Computed values

At the HSE06 hybrid DFT level, Hf on Al's site next to Hf on Al's site in theta-Al2O3 (C2/m) (in its lowest form at each charge) (remark: the supercell may bias an open shell's anisotropy; not checked against measurements) shows a ∂E^f/∂ε_biax, (001) plane, tensile ε > 0, q = +1, EF = VBM of -379 meV/% and a dE^f/dε under [100] uniaxial tension, charge state +1, EF = EV of -98 meV/%.
According to r2SCAN meta-GGA, Sn_Hf–Ba_Hf in monoclinic hafnium dioxide (lowest-energy configuration for each charge state) (remark: the supercell may bias an open shell's anisotropy; not checked against measurements) has a ∂E^f/∂ε_biax, (001) plane, tensile ε > 0, q = -1, EF = VBM of -332 meV/% and a dE^f/dε under [100] uniaxial tension, charge state -1, EF = EV of -129 meV/%.
At the HSE06 hybrid DFT level, Kᵢ–B_Si in low quartz (silicon dioxide) (lowest-energy configuration for each charge state) (remark: the supercell may bias an open shell's anisotropy; not checked against measurements) shows a ∂E^f/∂ε_biax, (001) plane, tensile ε > 0, q = +1, EF = VBM of -127 meV/%, a rate of change of the formation energy with uniaxial-stress tensile strain along [100], q = +1, Fermi energy at the valence band edge, lowest value over orientations of -110 meV/% and a max. dE_f/dε over orientations (uniaxial stress ∥ [100], tensile ε > 0, q = +1, EF = E_VBM) of 6 meV/%.
At the r2SCAN meta-GGA level, Ta_Zr–Sc_Zr in m-zirconium oxide (lowest-energy configuration for each charge state) (remark: the supercell may bias an open shell's anisotropy; not checked against measurements) shows a ∂E^f/∂ε_biax, (001) plane, tensile ε > 0, q = -1, EF = VBM of 34 meV/% and a dE^f/dε under [100] uniaxial tension, charge state -1, EF = EV of -29 meV/%.
According to DD-r2SCAN, F_O–Ca_Y in cubic yttrium(III) oxide (lowest-energy configuration for each charge state) (remark: the supercell may bias an open shell's anisotropy; not checked against measurements) has a lowest (most negative or least positive) strain derivative of the formation energy among defect orientations, (001) biaxial tension, charge state +1, Fermi level at the valence band maximum of -55 meV/%, a max. slope of formation energy vs. (001) biaxial tensile strain across orientational variants of the defect, q = +1, EF = VBM of -24 meV/%, a rate of change of the formation energy with uniaxial-stress tensile strain along [110], q = +1, Fermi energy at the valence band edge, lowest value over orientations of -25 meV/% and a max. dE_f/dε over orientations (uniaxial stress ∥ [110], tensile ε > 0, q = +1, EF = E_VBM) of -5 meV/%.
At the DD-r2SCAN level, N_O–N_O in ordered Hf₀.₅Zr₀.₅O₂ (Pc, #7) (ordered phase of the alloy, minimum-energy defect configuration at each q) (remark: the supercell may bias an open shell's anisotropy; not checked against measurements) shows a ∂E^f/∂ε_biax, (001) plane, tensile ε > 0, q = +1, EF = VBM of -60 meV/% and a dE^f/dε under [100] uniaxial tension, charge state +1, EF = EV of 21 meV/%.
According to HSE06 hybrid DFT, Ge on Ga's site next to N on O's site in β-Ga2O3 (C2/m) (in its lowest form at each charge) (remark: the supercell may bias an open shell's anisotropy; not checked against measurements) has a ∂E^f/∂ε_biax, (001) plane, tensile ε > 0, q = +1, EF = VBM of -55 meV/% and a dE^f/dε under [100] uniaxial tension, charge state +1, EF = EV of -16 meV/%.
According to HSE06 hybrid DFT, V_F–O_F in cubic calcium difluoride (lowest-energy configuration for each charge state) (remark: the supercell may bias an open shell's anisotropy; not checked against measurements) has a lowest (most negative or least positive) strain derivative of the formation energy among defect orientations, (001) biaxial tension, charge state -1, Fermi level at the valence band maximum of -56 meV/%, a max. slope of formation energy vs. (001) biaxial tensile strain across orientational variants of the defect, q = -1, EF = VBM of -46 meV/%, a rate of change of the formation energy with uniaxial-stress tensile strain along [110], q = -1, Fermi energy at the valence band edge, lowest value over orientations of -16 meV/% and a max. dE_f/dε over orientations (uniaxial stress ∥ [110], tensile ε > 0, q = -1, EF = E_VBM) of -12 meV/%.
According to DD-r2SCAN, V_La–Si_Al in rhombohedral lanthanum aluminum oxide (R3̄c, #167) (lowest-energy configuration for each charge state) (remark: rough, as the host's stress is far from linear; the supercell may bias an open shell's anisotropy; not checked against measurements) has a ∂E^f/∂ε_biax, (001) plane, tensile ε > 0, q = -1, EF = VBM of 157 meV/%, a rate of change of the formation energy with uniaxial-stress tensile strain along [100], q = -1, Fermi energy at the valence band edge, lowest value over orientations of -13 meV/% and a max. dE_f/dε over orientations (uniaxial stress ∥ [100], tensile ε > 0, q = -1, EF = E_VBM) of 66 meV/%.